GGA-PBEsol predicts that In_5 cluster on β-Si3N4(10-10) with 4.5 NH2 and 4.5 NH groups per nm² (lowest form found, unreacted with the surface) (remark: the same calculation in r2SCAN+rVV10 missed its lab check; may include a change of the surface itself) has a ΔE for detaching one adatom to infinite separation on the surface of 0.93 eV. GGA-PBEsol predicts that the Sb_5 cluster on α-cristobalite SiO2(101) (2.4 OSiMe3/nm², 2.4 OH/nm²) (lowest form found, unreacted with the surface) (remark: the same calculation in r2SCAN+rVV10 missed its lab check; an atom lies within the surface; may include a change of the surface itself; includes the cost of raising sunken adatoms to the surface) has a ΔE for detaching one adatom to infinite separation on the surface of 1.81 eV.